We ran r2SCAN meta-GGA on Ca3CoC4 (C2/m) (-0.5% biaxial strain in the (100) plane) and found that its average volume per atom is 15 Å^3/atom. We ran DFT (PBEsol) on Cr2Co (Fd-3m) and found that its lowest optical-branch frequency at the BZ center (negative for an imaginary mode) is 142.8 cm-1.